the Mg-La compound MgLa2 (space group C2/c) was studied in AM05 (remark: doubtful: it includes the strain energy of another functional's geometry), where its E_f equals -0.03 eV atom⁻¹.

Within r²SCAN+rVV10, the iron cobalt germanide Fe3Co4Ge (space group P4/mmm) is found to have an E_f of -0.23 eV atom⁻¹.

LaZnPO (space group R-3m) was studied in MACE-MPA-0 (machine-learned potential), where its E_f equals -1.98 eV atom⁻¹.

Within r²SCAN, Cu2CdGeTe4 (space group I-42m) is found to have an E_f of -0.23 eV atom⁻¹.

Hf2N2Te (space group P63/mmc) was studied in HSE (remark: doubtful: it includes the strain energy of another functional's geometry), where its E_f equals -1.55 eV atom⁻¹.

Within r²SCAN+SOC, the Zr-Mo-Au compound Zr2MoAu (space group P4/mmm) is found to have an E_f of -0.39 eV atom⁻¹.

Within OFR2, the scandium indium boride Sc3InB4 (space group Pmmm) is found to have an E_f of -0.72 eV atom⁻¹.

Within r²SCAN+D3(BJ)-ATM, InGa3BAs5 (space group Cm) is found to have an E_f of -0.26 eV atom⁻¹.

SrYGa (space group I4/mmm) was studied in r²SCAN, where its E_f equals -0.42 eV atom⁻¹.

Within r²SCAN, In5N3P2 (space group R-3m) is found to have an E_f of 0.17 eV atom⁻¹.

the Hf-Ag-Ga compound HfAgGa2 (space group P4/mmm) was studied in DFT-LDA, where its E_f equals -0.37 eV atom⁻¹.

Within LAK, Ta2W5 (space group I4/mmm) (remark: doubtful: it includes the strain energy of another functional's geometry) is found to have an E_f of -0.05 eV atom⁻¹.